Computed values

PET-OMat-S (machine-learned potential) gives trigonal BaMg₂AsBi (space group P3m1, no. 156) a volume of 31 Å³/atom.

SG4 gives monoclinic Y₂Au₆Al (space group C2/m, no. 12) a volume of 19 Å³/atom.

DFT-PBEsol gives cubic NaAg₃HfTe₄ (space group P4̄3m, no. 215) a volume of 31 Å³/atom.

DFT-HSE06 gives Nb7Ni (space group R-3m) (+1% uniaxial strain along [11-20]) a volume of 17 Å³/atom.

MACE-MPA-0 (machine-learned potential) gives cubic Zn₆MnO₈ (space group Fm3̄m, no. 225) a volume of 11 Å³/atom.

DFT-r2SCAN predicts that cubic NaYCo₄O₈ (space group F4̄3m, no. 216) (-3% biaxial strain in the (001) plane) has a volume of 10 Å³/atom.

PET-OMat-S (machine-learned potential) gives ZrRuSb (space group P31m) a volume of 19 Å³/atom.

DFT-r2SCAN predicts that MoPd4Ag (space group Pmmm) (+1.2% biaxial strain in the (010) plane) has a volume of 15 Å³/atom.

DFT-PBEsol gives orthorhombic Au₄AgGa (space group Cmmm, no. 65) a volume of 17 Å³/atom.

DFT-PBEsol predicts that Hf2Co3NiSi4 (space group C222) has a volume of 13 Å³/atom.

DFT-r2SCAN gives rhombohedral ZnB₂GeO₆ (space group R3̄, no. 148) a volume of 9 Å³/atom.

DFT-PBEsol predicts that cubic NbMoRuCo (space group F4̄3m, no. 216) (-1.2% uniaxial strain along [111]) has a volume of 14 Å³/atom.

PET-OMAD-S (machine-learned potential) predicts that Ba5Ga5Ge (space group P-6m2) has a volume of 29 Å³/atom.

HISS predicts that PtCo2Ge4 (space group R-3m) has a volume of 14 Å³/atom.

PET-OMat-S+D3(BJ) (machine-learned potential) predicts that trigonal Mg₂Ga₂S₅ (space group P3̄m1, no. 164) (-2% biaxial strain in the (0001) plane) has a volume of 19 Å³/atom.

DFT-PBEsol gives Mn2Co3Pt4Ni3 (space group P2/m) (+3% biaxial strain in the (001) plane) a volume of 13 Å³/atom.

DFT-PBEsol predicts that rhombohedral NaRhS₂ (space group R3m, no. 160) has a volume of 18 Å³/atom.

PET-OMat-S (machine-learned potential) gives monoclinic Cu₃AuZn (space group C2/c, no. 15) a volume of 14 Å³/atom.

DFT-PBEsol gives Cd2Hg3S2Se3 (space group Cm) a volume of 27 Å³/atom.

DFT-r2SCAN gives Mn2Fe3Pt5 (space group P4/mmm) (remark: not the ground state) a volume of 14 Å³/atom.

PBE+U gives orthorhombic CoRuCrO₄ (space group Imma, no. 74) a volume of 11 Å³/atom.

DFT-HSE06 predicts that trigonal MgMoF₆ (space group P3̄1c, no. 163) has a volume of 13 Å³/atom.

DFT-PBEsol gives tetragonal Zr₄Cr₂IrRh (space group P4/mmm, no. 123) a volume of 17 Å³/atom.

r2SCAN+rVV10 predicts that rhombohedral Ge₂AlTaO₆ (space group R3̄, no. 148) has a volume of 14 Å³/atom.